DFT results

low-cristobalite SiO2(101) (single-silanol coverage: 4.9 nm⁻²), band of the O-H stretch of weakly hydrogen-bonded OH bonded to Si (mixed with the O-H stretch of weakly hydrogen-bonded OH bonded to La and Si; one mode per cell) at the reacting site after the step La-O-H* + Hf(NMe2)4 → La-O-Hf(NMe2)3* + HNMe2 (earlier: LaCp3 binds at O-H and loses Cp as CpH, then H2O replaces the grafted group's Cp with OH, releasing CpH (twice)), 1.6 nm² surface cell
functional: r²SCAN+rVV10
remark: not checked against measurements; other bonds also changed, which the equation doesn't show; the product may have lower forms
absolute IR intensity A per cell (E-field perpendicular to the surface): 8.4 km/mol